delafossite CuInO2, -0.75% uniaxial deformation along [11-20] by MACE-MPA-0 (machine-learned potential) → energy relative to the unstrained cell 0.274 meV/atom, uniaxial stress, positive in tension -0.817 GPa
TaNi6Sn (space group P4/mmm), under biaxial strain of +2% in the (110) plane, other dimensions fixed by PET-OMat-S (machine-learned potential) → energy relative to the unstrained cell 12.75 meV/atom, mean in-plane stress, positive in tension 7.639 GPa
WRu2Ni (space group P4/mmm), -1% uniaxial strain along [001] by MACE-MPA-0 (machine-learned potential) → energy relative to the unstrained cell 0.947 meV/atom, uniaxial stress, positive in tension -2.272 GPa
TiO2-II (space group Pbcn), -1.2% uniaxial deformation along [010] by GFN1-xTB (tight binding) → energy relative to the unstrained cell 0.760 meV/atom, uniaxial stress, positive in tension -2.204 GPa
rocksalt BaO, ε_biax = +0.5% in the (110) plane by LDA → energy relative to the unstrained cell 0.477 meV/atom, mean in-plane stress, positive in tension 0.734 GPa
ScAl3N4 (space group P3m1), under biaxial strain of -3% in the (0001) plane, other dimensions fixed by PBEsol → energy relative to the unstrained cell 30.03 meV/atom, mean in-plane stress, positive in tension -14.94 GPa
PbSi2CGe2 (space group P3m1), ε_biax = +2% in the (11-20) plane by PET-OMat-S (machine-learned potential) → energy relative to the unstrained cell 8.109 meV/atom, mean in-plane stress, positive in tension 2.989 GPa
Tl2Ga2Se3Te (space group R3m), ε_biax = +2.4% in the (0001) plane by PET-OMat-S+D3(BJ) (machine-learned potential) → energy relative to the unstrained cell 7.280 meV/atom, mean in-plane stress, positive in tension 1.625 GPa
Au2BrI (space group P-421m), +1% uniaxial strain along [110], other dimensions held by r2SCAN+D3(BJ) → energy relative to the unstrained cell 0.240 meV/atom, uniaxial stress, positive in tension 0.246 GPa
rhombohedral LaAlO3 (space group R-3c), ε_biax = +1.6% in the (10-10) plane by r2SCAN → energy relative to the unstrained cell 5.638 meV/atom, mean in-plane stress, positive in tension 5.931 GPa
Rb2PdOSe (space group Imm2), under +3.6% shear between [010] and [001] by rev-vdW-DF2 → energy relative to the unstrained cell 0.856 meV/atom, shear stress 0.270 GPa
YPdP (space group P6_3/mmc), ε_biax = +3% in the (0001) plane by HISS → energy relative to the unstrained cell 31.88 meV/atom, mean in-plane stress, positive in tension 8.597 GPa
SrCaPt3Zn (space group R3m), +1.5% uniaxial deformation along [1-100] by MACE-MPA-0 (machine-learned potential) → energy relative to the unstrained cell 1.705 meV/atom, uniaxial stress, positive in tension 1.834 GPa
L21 NbRu2Al, uniaxial [001] strain of +1.6%, laterally clamped by HSE06 → energy relative to the unstrained cell 5.219 meV/atom, uniaxial stress, positive in tension 7.160 GPa
2H delafossite AgAlO2, ε_biax = +2% in the (0001) plane by r2SCAN → energy relative to the unstrained cell 9.794 meV/atom, mean in-plane stress, positive in tension 7.137 GPa
C49 TiSi2 (space group Cmcm), ε_biax = -1% in the (100) plane by SevenNet-0 (machine-learned potential) → energy relative to the unstrained cell 1.449 meV/atom, mean in-plane stress, positive in tension -1.633 GPa
Bi3SbS4Br4 (space group P1), +2.4% biaxial strain in the (100) plane by SevenNet-0+D3(BJ) (machine-learned potential) → energy relative to the unstrained cell 3.953 meV/atom, mean in-plane stress, positive in tension 0.913 GPa
Mg2HgZnTe4 (space group Pmm2), under biaxial strain of +1.6% in the (100) plane, other dimensions fixed by LDA → energy relative to the unstrained cell 4.862 meV/atom, mean in-plane stress, positive in tension 1.491 GPa
chalcopyrite ZnSnP2 (space group I-42d), -3% uniaxial deformation along [110] by PBEsol → energy relative to the unstrained cell 7.126 meV/atom, uniaxial stress, positive in tension -3.450 GPa
Mg3SSe2 (space group Immm), ε_biax = -1% in the (001) plane by LDA → energy relative to the unstrained cell 1.845 meV/atom, mean in-plane stress, positive in tension -1.567 GPa
MgCd3SeTe3 (space group Pmm2), -2% uniaxial deformation along [010] by r2SCAN → energy relative to the unstrained cell 1.749 meV/atom, uniaxial stress, positive in tension -0.854 GPa
BaAgGa3 (space group I4mm), +2.4% biaxial strain in the (001) plane by MACE-MPA-0 (machine-learned potential) → energy relative to the unstrained cell 4.508 meV/atom, mean in-plane stress, positive in tension 1.249 GPa
MgAgAs-type TiPtGe, -0.75% uniaxial deformation along [110] by WC → energy relative to the unstrained cell 0.603 meV/atom, uniaxial stress, positive in tension -1.304 GPa
wurtzite MgSe (space group P63mc), -3% biaxial strain in the (10-10) plane by PET-OMat-S (machine-learned potential) → energy relative to the unstrained cell 9.598 meV/atom, mean in-plane stress, positive in tension -1.928 GPa